Simulation summary

| formula | symmetry | case | theory | remark | defect formation energy [eV] |
|---|---|---|---|---|---|
| MnFe$_3$Co | I4mm | V$_{\mathrm{Fe}}^{×}$ (next to 4 Fe and 4 Mn), 25-atom cell, from the pure elements | PET-OMat-S (machine-learned potential) | - | 1.8 |
| CaAg$_2$Zn$_9$ | C2/m | V$_{\mathrm{Zn}}^{×}$ (site 3 of 3), 36-atom cell, from the pure elements | vdW-DF3-opt2 | doubtful: it includes the strain energy of another functional's geometry | 0.2 |
| ordered Ba$_{0.5}$Sr$_{0.5}$ | P6$_3$/mmc | Sr$_{\mathrm{Ba}}^{×}$, 36-atom cell, Ba-rich | r²SCAN+SOC | doubtful: it includes the strain energy of another functional's geometry | 0.0 |
| Ba$_2$SrAg$_2$ | P4/mbm | V$_{\mathrm{Ag}}^{×}$, 30-atom cell, from the pure elements | optB88-vdW | doubtful: it includes the strain energy of another functional's geometry | 1.0 |
| In4Ga2AsSb5 | P3m1 | neutral Sb-on-In antisite (site 1 of 4), 36-atom cell, from the pure elements | DFT-PBEsol | doubtful | 1.3 |
| TaCuGe$_2$ | P4/nmm | B$_{\mathrm{i}}^{×}$, 32-atom cell, from the pure elements | MACE-MPA-0 (machine-learned potential) | - | 2.0 |
| Nb$_5$Mo$_3$ | P4/mmm | V$_{\mathrm{Nb}}^{×}$ (site 2 of 3), 32-atom cell, Nb-rich | DFT-r2SCAN | - | 4.0 |
| Mg$_3$Al$_2$Se$_6$ | R3 | Al$_{\mathrm{Mg}}^{×}$, 33-atom cell, from the pure elements | DFT (LDA) | doubtful: it includes the strain energy of another functional's geometry | 2.2 |
| In2Ga2Al3N7 | R3m | neutral Al vacancy (site 1 of 3), 42-atom cell, from the pure elements | PET-OMat-S (machine-learned potential) | - | 8.4 |
| Pt$_5$AlSi | P4/mmm | V$_{\mathrm{Pt}}^{×}$ (12-fold site), 28-atom cell, from the pure elements | SCAN | doubtful: it includes the strain energy of another functional's geometry | 1.3 |
| PbSnSSe | Pm | Pb$_{\mathrm{Sn}}^{×}$ (next to 3 Se), 32-atom cell, from the pure elements | PET-OMat-S (machine-learned potential) | doubtful: it includes the strain energy of another functional's geometry | 0.0 |
| ZrVO4 | P2/c | neutral H interstitial, 24-atom cell, from the pure elements | DFT-PBEsol | - | 0.5 |